Compound, Space group, System, Method, Calculated bandgap [eV]
indium monosulfide, -, "2D form, +0.75% biaxial strain in its plane", DFT (PBEsol), 1.8
YScTa₂O₈, P2, -, HSE03, 5.5